crystal & system & functional & remark & Zn 1s binding energy shift without final-state effects, relative to the Zn average in the defect-free film [eV] & initial-state ΔBE(Zn 1s) vs. the same atom without the defect [eV] \\
\hline
am-InGaZnO4 & Zn atom (neighbours O at 1.94, 1.96 and 2.08 Å; H at 1.58 Å; nearest metal Zn at 3.02 Å; 1.58 Å from the defect) at interstitial H (charge -1; as H on metal; nearest metals Zn at 1.6 Å, Zn at 1.7 Å, Zn at 3.0 Å, Ga at 3.1 Å and Zn at 3.2 Å) & r2SCAN meta-GGA & not checked against measurements; a learned potential made the glass; usually not the lowest form at this charge; without the cell's charged background, about 0.2 eV higher per unit of positive charge; with the core hole its sign may differ & 0.17 & -0.64 \\